Zn2SnO4 (P4122) with 12.5% of the Zn sites occupied by Sb (3.1×10²¹ cm⁻³), periodic supercell, dopant charge state q = 0, site next to 4 O, undoped r2SCAN cell parameters, site point group 2, SOC not included by r2SCAN (remark: not checked against measurements; its carriers are neither clearly free nor bound) => calculated mean energy of the Sb s level in the gap above the valence band edge 1.14 eV, calculated bottom of the Sb s in-gap level, above E_VBM 0.37 eV, calculated energy of the top of the Sb s gap level above Ev 1.53 eV, occupation of the in-gap Sb s state 100 %, Sb site projection of the Sb s impurity level in the gap 29 %